formula, space group, case, theory, CBM depth below vacuum [eV]
geikielite (TiMgO3), #148, "(0001) slab, t_film = 9.2 Å", r²SCAN+rVV10, 1.93